Within SevenNet-0 (machine-learned potential), HfVO4 (Cmmm) (+1.6% uniaxial strain along [100]) is found to have an average volume per atom of 12 A^3/atom. ZrGe3Si2N8 (Pm, #6) was studied in GGA-PBE, where its crystal density equals 4.444 g/cm^3, its average nearest-neighbor distance ⟨dNN⟩ equals 1.805 Å, its cell length a equals 8.061 Å, its lattice parameter b equals 3.098 Å, its cell parameter along the c axis equals 8.070 Å and its lattice angle β of the conventional cell equals 117.8 deg.